DFT results

formula, symmetry, theory, r2SCAN band gap without spin-orbit coupling [eV]
Rb3MgCl5, #140, DFT (r2SCAN), 5.24